Simulation summary

Cd4 S4 Se1 Sn1 [Cm]
functional: DFT (PBEsol)
lattice constant a: 6.745 Å
lattice constant b: 3.894 Å
lattice constant c: 16.06 Å